compound	space group	case	observed	method	theoretical minimum direct band gap [eV]
Ge2SnSiO8	Pm, no. 6	+0.5% biaxial strain in the (001) plane	-	HSE06@PBE	3.521
zinc blende SiGe	F-43m, no. 216	-	-	PW91	1.226
vacancy-ordered double perovskite Cs2TeI6	-	-	-	DFT-HSE06	2.343
cinnabar HgTe	-	at 1 GPa	HgTe (zincblende, F-43m) at ambient pressure: band gap = 0.0 eV (298 K, zero-gap, direct)	GW (G0W0@PBE)	1.093